Computed values

A pair made of a nitrogen-for-carbon substitution and a carbon-on-silicon antisite in 4H-silicon carbide was studied in r2SCAN, where its binding energy (positive if they attract) (C_Si(0) + N_C(+1) → C_Si–N_C(+1)) equals 0.18 eV.
A pair made of an indium vacancy and a beryllium-for-indium substitution in zincblende indium phosphide was studied in HSE06 (remark: Be_In–v_In(0) can rearrange into a lower defect; the host may rearrange around Be_In–v_In(0); Be_In–v_In can rearrange into a lower defect; v_In(0) can rearrange into a lower defect; the host may rearrange around v_In(0); v_In can rearrange into a lower defect), where its binding energy (positive if they attract) (Fermi level at the valence band's top) equals 2.03 eV and its binding energy (positive if they attract) (between neutral defects) equals 2.03 eV.
Within HSE06, a pair made of a zinc vacancy and a nitrogen-for-oxygen substitution in monoclinic InGaZnO₄ (IGZO) (P2/m, monoclinic) (ordered alloy phase) (remark: N_O–v_Zn can rearrange into a lower defect) is found to have a binding energy (positive if they attract) (Fermi level at the conduction band's bottom) of -0.73 eV.
A pair made of a gallium vacancy and a beryllium-for-gallium substitution in monoclinic gallium oxide was studied in HSE06 (remark: Be_Ga–v_Ga can rearrange into a lower defect; the host may rearrange around v_Ga(-2); v_Ga can rearrange into a lower defect), where its binding energy (positive if they attract) (Fermi level at mid-gap) equals -0.12 eV.
Hf on Al's site next to Zr on Al's site in wurtzite AlN (P63mc) was studied in r2SCAN, where its binding energy (positive if they attract) (Hf_Al(+1) + Zr_Al(+1) → Hf_Al–Zr_Al(+2)) equals -0.55 eV, its binding energy (positive if they attract) (Hf_Al(+1) + Zr_Al(0) → Hf_Al–Zr_Al(+1)) equals 0.56 eV, its binding energy (positive if they attract) (Hf_Al(0) + Zr_Al(0) → Hf_Al–Zr_Al(0)) equals 1.30 eV and its binding energy (positive if they attract) (Hf_Al(0) + Zr_Al(-1) → Hf_Al–Zr_Al(-1)) equals 1.58 eV.
N on O's site next to interstitial F in monoclinic ZrO2 (P21/c) was studied in r2SCAN (remark: N_O–F_i(+4) can rearrange into a lower defect; the host may rearrange around N_O–F_i(+4); N_O–F_i can rearrange into a lower defect; the host may rearrange around F_i(0); F_i can rearrange into a lower defect), where its binding energy (positive if they attract) (N_O(+4) + F_i(0) → N_O–F_i(+4)) equals 1.91 eV.
A pair made of an interstitial hydrogen atom and a nitrogen-for-oxygen substitution in cubic scandium oxide (Ia3̄, cubic) was studied in HSE06 (remark: N_O–H_i(+5) may not be converged), where its binding energy (positive if they attract) (Fermi level at the host's own trapped hole's level) equals -0.73 eV.
A pair made of a zirconium-for-lanthanum substitution and an aluminum-for-lanthanum substitution in hexagonal lanthanum oxide (P3̄m1, trigonal) was studied in r2SCAN, where its binding energy (positive if they attract) (Al_La(0) + Zr_La(+1) → Al_La–Zr_La(+1)) equals 0.30 eV and its binding energy (positive if they attract) (Al_La(0) + Zr_La(-1) → Al_La–Zr_La(-1)) equals 0.51 eV.